When a helium interstitial defect in Sc4CuGa3 (space group Amm2) is calculated with r2SCAN (remark: in a cell of 16 atoms), the binding energy of one added He atom is -1.70 eV and the volume that one added He atom takes up is 5.3 Å³.

When a helium interstitial defect in Sc5SiS4 (space group I4/m) is calculated with r2SCAN, the binding energy of one added He atom is -2.37 eV, the volume that one added He atom takes up is 9.0 Å³ and the change of the cell's net moment with one He atom added is 0.00 μB.

We ran r2SCAN on a helium interstitial defect in Ti2NbSn (space group Cmcm) and found that its binding energy of one added He atom is -3.05 eV, its volume that one added He atom takes up is 8.0 Å³ and its change of the cell's net moment with one He atom added is 0.00 μB.

We ran r2SCAN on a helium interstitial defect in Nb10Ge7 (space group P-31m) and found that its binding energy of one added He atom is -2.96 eV, its volume that one added He atom takes up is 5.4 Å³ and its change of the cell's net moment with one He atom added is 0.00 μB.